PET-MAD-S 1.6 (machine-learned potential) run on La6CN2O3 (No. 12), neutral lanthanum vacancy (next to 3 N and 3 O), pure-element reservoirs, 36-atom supercell finished: defect formation energy = 2.67 eV
PET-OMAD-S (machine-learned potential) run on RbIrTe2 (No. 166) finished: modulus of rigidity (Hill average) = 21.22 GPa, VRH-averaged elastic modulus E = 55.44 GPa, elastic tensor component C11 = 112.1 GPa, elastic tensor component C12 = 37.24 GPa, elastic tensor component C13 = 27.99 GPa, elastic tensor component C33 = 52.43 GPa